First-principles data

Formula	Space group	Case	Theory	Result
Hf₂SSe₅Ti	P3m1, trigonal	+1.5% biaxial strain in the (0001) plane	HSE06+D3	atomic volume 24.6 Å3/atom
AsSc₄Te₄	I4/m, tetragonal	-	MACE-MPA-0 (machine-learned potential)	heat of formation -1.21 eV/atom
UNi2P2	I4/mmm	+2.25% uniaxial strain along [110]	HSE06	electronic DOS in a window of about ±0.2 eV centered on the Fermi energy 0.285 states/eV per atom; degree of spin polarisation around E_F 22.66 %; largest atomic spin magnetic moment 2.042 μ_B
RbNCO	R3m	-	HSE06	theoretical band-gap energy 5.59 eV